Q: What does PBEsol on r2SCAN+rVV10 geometries give for a free-standing (010) film of 6 cation layers cut from monoclinic (P21/c) HfO2 (with 1 H2O taken up on each face per 26 Å² cell) (remark: not checked against measurements; sensitive to the arrangement of H)?
A: The absolute electrostatic potential energy difference between the vacuum regions on either side of the slab is 0.29 eV.

Q: What does r2SCAN on r2SCAN+rVV10 geometries give for a free-standing (110) film of 2 cation layers cut from tetragonal (P42/nmc) ZrO2 (indexed on a 3.6 × 3.6 × 5.2 Å cell, with 2 H2O taken up on each face per 26 Å² cell) (remark: not checked against measurements; sensitive to the arrangement of H)?
A: The absolute electrostatic potential energy difference between the vacuum regions on either side of the slab is 0.01 eV.

Q: What does r2SCAN on r2SCAN+rVV10 geometries give for a freestanding Hf0.5Zr0.5O2 membrane with (110) faces and 6 cation layers, derived from the tetragonal P42/nmc polymorph (alternating Hf/Zr planes, NH replacing O at a coverage of 1 per 26 Å² per side, indexed to a 3.6 × 3.6 × 5.2 Å cell) (remark: not checked against measurements; it may have no barrier to the lower form; sensitive to the arrangement of H; only metastable)?
A: The absolute electrostatic potential energy difference between the vacuum regions on either side of the slab is 0.01 eV.